DFT results

amorphous In-Zn-O with In:Zn = 2:1, In atom (bonded to 6 O at 2.10 to 2.54 Å), no defects, quench #5; LAK on r²SCAN geometries (remark: such values missed their lab check, which had only other elements; a learned potential made the glass); C_Q (e²qQ/h) of ¹¹⁵In: 170 MHz
a-InGaZnO4, In atom (neighbours O at 2.10, 2.20, 2.23, 2.24 and 2.41 Å; H at 1.80 Å; nearest metal Zn at 3.09 Å; 1.8 Å from the defect) at an O vacancy with one H 3.4 Å away (charge -1; as H on metal; the missing O was bonded to 3 In and 1 Ga; the metals nearest to the vacant site are Ga at 1.5 Å, Zn at 1.9 Å, Ga at 2.2 Å, Zn at 3.2 Å and Ga at 3.3 Å); LAK on r²SCAN geometries (remark: such values missed their lab check, which had only other elements; a learned potential made the glass; metals trap two of the electrons, and in HSE06 such forms are almost never as stable as charge +1); C_Q (e²qQ/h) of ¹¹⁵In: -291 MHz; EFG tensor asymmetry: 0.72
amorphous In-Ga oxide (In:Ga = 3:1), In atom (bonded to 6 O; 3.59 Å from the defect) at an O vacancy holding one H (charge -1; as H on metal; the missing O was bonded to 3 In and 1 Ga; nearest metals In at 2.1 Å, In at 2.2 Å, Ga at 2.5 Å, In at 2.7 Å and In at 3.6 Å); HSE06 on r²SCAN geometries (remark: such values missed their lab check, which had only other elements; a learned potential made the glass; it may ionize in a larger cell; metals trap two of the electrons, and in HSE06 such forms are almost never as stable as charge +1); C_Q (e²qQ/h) of ¹¹⁵In: 196 MHz
amorphous In-Zn-O with In:Zn = 5:1, In atom (bonded to 6 O; 3.32 Å from the defect) at interstitial H (charge -1; as H on metal; nearest metals Zn at 1.7 Å, In at 2.0 Å, Zn at 2.5 Å, Zn at 3.2 Å and In at 3.3 Å); r²SCAN (remark: such values missed their lab check, which had only other elements; a learned potential made the glass; usually not the lowest form at this charge); C_Q (e²qQ/h) of ¹¹⁵In: 123 MHz; EFG tensor asymmetry: 0.86
amorphous In-Ga-O with In:Ga = 1:5, In atom (neighbours O at 2.03, 2.07, 2.08, 2.14 and 2.32 Å; nearest metal Ga at 2.99 Å; 2.76 Å from the defect) at interstitial H (charge +1; as a hydroxyl; nearest metals Ga at 2.5 Å, Ga at 2.6 Å, In at 2.8 Å, Ga at 2.8 Å and In at 2.9 Å); r²SCAN (remark: such values missed their lab check, which had only other elements; a learned potential made the glass; the sign means little, as η is near 1); C_Q (e²qQ/h) of ¹¹⁵In: 267 MHz; EFG tensor asymmetry: 0.89
amorphous In-Ga-Zn-O (In:Ga:Zn = 2:1:2), In atom (bonded to 5 O at 2.06 to 2.39 Å), no defects, quench #5; r²SCAN with semicore states (remark: such values missed their lab check, which had only other elements; a learned potential made the glass; the sign means little, as η is near 1); C_Q (e²qQ/h) of ¹¹⁵In: -335 MHz
amorphous In-Zn-O with In:Zn = 1:2, In atom (bonded to 6 O at 2.12 to 2.22 Å), no defects, quench #7; LAK on r²SCAN geometries (remark: such values missed their lab check, which had only other elements; a learned potential made the glass); C_Q (e²qQ/h) of ¹¹⁵In: -165 MHz
amorphous In-Ga-Zn oxide (In:Ga:Zn = 3:2:1), In atom (bonded to 4 O; to 5 O without the defect; 2.46 Å from the defect) at an O vacancy (charge +2; the missing O was bonded to 4 In; nearest metals In at 2.3 Å, In at 2.5 Å, In at 2.6 Å, In at 2.9 Å and In at 3.2 Å); r²SCAN (remark: such values missed their lab check, which had only other elements; a learned potential made the glass); C_Q (e²qQ/h) of ¹¹⁵In: -272 MHz; EFG tensor asymmetry: 0.71